Calculated properties

With r2SCAN, we obtain for interstitial O in Cu [Fm-3m] (under 1 bar each of H2O and H2, if no compound forms) (remark: this method missed its lab check on heats of solution) a base-10 logarithm of the solid solubility of oxygen at 100 °C in atoms per matrix atom of -34.0, a base-10 logarithm of the solid solubility of oxygen at 400 °C in atoms per matrix atom of -19.7 and a base-10 logarithm of the solid solubility of oxygen at 800 °C in atoms per matrix atom of -13.0.
Calculations on CsCl-type LaIn [Pm-3m] (structure optimized with r2SCAN) with r2SCAN+SOC (remark: the lattice has imaginary phonons at 295 K in one or more functionals) yield a mean Fermi velocity vF of 6.64 ×10⁵ m/s.
With DLPNO-CCSD(T)/CBS//B3LYP-D4 plus ωB97M-V/SMD solvation, we obtain for Si–Cl hydrolysis of SiH3-Cl (aqueous, HF-assisted) (3 extra explicit H2O, [etchant] = 1 M, associative pathway) (remark: this method missed its lab check) a G(reactant complex) − G(separated reactants) at 25 °C of 29.0 kJ/mol, a ΔG(INT) vs. separated reactants (adduct, 25 °C) of 29.7 kJ/mol, a ΔG(TS2, Si–Cl cleavage + 4 H transfers) vs. separated reactants at 25 °C of 45.1 kJ/mol and a relative Gibbs energy of the post-reaction complex (25 °C, separated reactants as zero) of 12.2 kJ/mol.
With r2SCAN+rVV10//rev-vdW-DF2, we obtain for MoO2Cl* dissociation to MoOCl* and O* on the Mo/N termination of β-Mo2N(001) (remark: the same calculation in rev-vdW-DF2 missed its lab check) an Ea from the adsorbed reactant of 0.94 eV.
Calculations on the aqueous cleavage of the Ge-Si bond of GeH2(SiH3)-SiH3 (a cluster model of SiGe) by H3PO4 (3 further explicit waters, etchant at 1 mol/L, direct path with no adduct) with r2SCAN-D4/SMD//B3LYP-D4 (remark: this method missed its lab check) yield a G(reactant complex) − G(separated reactants) at 25 °C of 30.8 kJ/mol, a Gibbs free energy of the transition state (Ge–O formation, Ge–Si cleavage, 3 H transfers) relative to the separated reactants at 25 °C of 175.5 kJ/mol and a relative Gibbs energy of the post-reaction complex (25 °C, separated reactants as zero) of 21.0 kJ/mol.
With HSE06 ΔSCF on r2SCAN+rVV10 geometries, we obtain for a C atom (in C3H8Si; bonded to 2 H and Si, and to Si of the surface) of reacted SiMe3Cl (split into C3H8Si (on N and Si), H (on N) and Cl (on Si)) on adsorbate-free β-Si3N4(0001) (θ = 0.67 nm⁻²) (remark: not checked against measurements; the surface is metastable, as it has a lower form; other products may be lower) a C 1s core-level shift with respect to C bound to 3 H and Si in gaseous trimethylchlorosilane of -1.32 eV.
Calculations on the N dopant at the O site of amorphous In-Ga-O with cation ratio In:Ga = 1:5 (site: O, original coordination: 4 Ga (1.89, 1.93, 2.06, 2.28 Å)) with HSE06 (relaxed in HSE06) (remark: a learned potential made the glass; not checked against measurements, and a related check on crystals missed; one site in one model; includes a lasting rearrangement of the glass) yield a (+1/0) donor level below the conduction band of 1.48 eV, a (+1/−1) transition level above the valence band of 1.72 eV and a (+1/0) donor level above the valence band of 1.68 eV.
Calculations on the reaction HfCp(NMe2)3 → C11H22HfN3* + H* (by C-H scission; HfCp(NMe2)3 = (cyclopentadienyl)tris(dimethylamido)hafnium) at a full inhibitor layer of pivalic acid (bound by tBuCOOH → C5H9O2* + ½ H2; 3.8 per nm²) on clean Ru(0001) (supercell area of 1.57 nm²) with optB88-vdW//r2SCAN+rVV10 (remark: not checked against measurements) yield a transition-state level, with the zero of energy at the separated reactants of 1.36 eV, a reaction barrier from the adsorbed state of 2.19 eV and a TS energy on the inhibited surface relative to that on the uninhibited surface, each at its best site of 3.53 eV.
With PBE0-D3(BJ)/SMD//B3LYP-D4 with 12 explicit outer waters, we obtain for [In(NO3)(H2O)5]²⁺(aq) ⇌ [In(NO3)(OH)(H2O)4]⁺(aq) + H⁺(aq) (ligand, in any protonation state: nitrate) (remark: the same calculation in ωB97M-V/SMD missed its lab check; the method's mean absolute error on like measurements is 2.2 log units) an acid dissociation exponent at 25 °C of 0.3.
With r2SCAN, we obtain for an In atom (bonded to 5 O at 2.04 to 2.34 Å) in low-density a-InGaZnO4 (ρ = 4.75 g/cm³) (pristine, quenched model 6) (remark: such values missed their lab check, which had only other elements; a learned potential made the glass; the sign means little, as η is near 1) a ¹¹⁵In NMR quadrupolar coupling parameter C_Q of -204 MHz and an electric field gradient asymmetry parameter of 0.96.
With HSE06, we obtain for the (130) twin boundary in the monoclinic phase of HfO2 (remark: not checked against measurements; a lower structure may exist) a work of separation of 2.58 J m-2.
Calculations on SiH4 on clean RuAl(110) (coverage 1.00 per nm², reacted: split into SiH2 (on Ru) and 2 × H (on Ru), 2 Si-H bonds opened) with r2SCAN+rVV10 (remark: this method missed its lab check) yield an adsorption energy of the reacted state relative to the gas-phase molecule (negative if exothermic) of -3.26 eV.